DFT results

Task: estimate the r2SCAN on r2SCAN+rVV10 geometries result for a surface Rh atom (bonded to H and 9 Rh; level with the adsorbate-free surface's top heavy atom; one of 4 alike) beside reacted H2Se (split into Se (on Rh) and 2 × H (on Rh)) on pristine Rh(111) (coverage 1.01 per nm²) (remark: other products may be lower).
Answer: Bader charge of Rh (ground state) 0.00 e and Bader charge of Rh (with the core hole, counting its charge) -0.12 e